First-principles data

crystal	system	theory	remark	quadrupole coupling C_Q of ⁶⁷Zn [MHz]	field-gradient asymmetry η
a-InGaZnO$_4$ obtained at a quenching rate of 270 K ps⁻¹	Zn atom (bonded to 5 O; to 4 O without the defect; 2.45 Å from the defect) at interstitial H (charge -1; as a hydroxyl; nearest metals Zn at 2.4 Å, Zn at 2.4 Å, In at 2.5 Å, Ga at 2.6 Å and In at 2.6 Å)	r²SCAN	such values missed their lab check; a learned potential made the glass; metals trap two of the electrons, and in HSE06 such forms are almost never as stable as charge +1	-17.0	0.66
amorphous indium gallium zinc oxide with an atomic ratio of In:Ga:Zn = 5:1:6	Zn atom (bonded to 4 O at 1.87 to 2.03 Å), pristine structure from quench run 3	r²SCAN	such values missed their lab check; a learned potential made the glass	-19.8	0.48
amorphous In-Zn mixed oxide with a molar In-to-Zn ratio of 1:1	Zn atom (neighbours O at 1.92, 1.96 and 2.00 Å; H at 1.69 Å; nearest metal Zn at 3.01 Å; 1.69 Å from the defect) at interstitial H (charge -1; as H on metal; nearest metals Zn at 1.7 Å, Zn at 1.8 Å, In at 2.2 Å, Zn at 3.3 Å and Zn at 3.3 Å)	r²SCAN	such values missed their lab check; a learned potential made the glass; usually not the lowest form at this charge; includes a lasting rearrangement of the glass	8.6	0.85
amorphous indium gallium zinc oxide with an atomic ratio of In:Ga:Zn = 1:1:4	Zn atom (neighbours O at 1.95, 1.96 and 2.03 Å; H at 1.70 Å; nearest metal Zn at 2.68 Å; 1.7 Å from the defect) at interstitial H (charge -1; as H on metal; nearest metals Zn at 1.7 Å, In at 1.9 Å, Zn at 2.5 Å, In at 2.9 Å and Zn at 3.2 Å)	LAK on r²SCAN geometries	such values missed their lab check; a learned potential made the glass; usually not the lowest form at this charge	36.7	0.27
amorphous In-Ga-Zn oxide (In:Ga:Zn = 1:3:6)	Zn atom (bonded to 5 O; to 4 O without the defect; 3.43 Å from the defect) at an O vacancy holding one H (charge -1; as H on metal; the missing O was bonded to 2 Ga and 2 Zn; nearest metals Ga at 1.3 Å, Zn at 1.8 Å, Zn at 2.0 Å, Zn at 3.1 Å and Ga at 3.6 Å)	r²SCAN	such values missed their lab check; a learned potential made the glass; metals trap two of the electrons, and in HSE06 such forms are almost never as stable as charge +1; includes a lasting rearrangement of the glass	17.6	0.31
amorphous Ga-Zn mixed oxide with a molar Ga-to-Zn ratio of 1:1	Zn atom (bonded to 5 O; 3.44 Å from the defect) at interstitial H (charge -1; as H on metal; nearest metals Zn at 1.6 Å, Ga at 2.6 Å, Zn at 2.6 Å, Zn at 3.0 Å and Ga at 3.1 Å)	r²SCAN	such values missed their lab check; a learned potential made the glass; usually not the lowest form at this charge	16.6	0.79
amorphous In-Ga-Zn oxide (In:Ga:Zn = 1:1:2)	Zn atom (bonded to 5 O; 3.93 Å from the defect) at an O vacancy (charge 0; the missing O was bonded to 2 In and 2 Zn; nearest metals Zn at 1.7 Å, In at 1.8 Å, In at 2.5 Å, Zn at 2.6 Å and Zn at 3.5 Å)	r²SCAN	such values missed their lab check; a learned potential made the glass	-20.4	0.10
amorphous indium gallium zinc oxide with an atomic ratio of In:Ga:Zn = 2:1:1	Zn atom (bonded to 4 O; 3.57 Å from the defect) at an O vacancy holding one H (charge +1; as H on metal; the missing O was bonded to 1 In and 2 Ga; nearest metals In at 1.9 Å, Ga at 2.4 Å, Ga at 2.7 Å, Zn at 3.2 Å and Zn at 3.3 Å)	r²SCAN	such values missed their lab check; a learned potential made the glass; the sign means little, as η is near 1	-21.0	0.90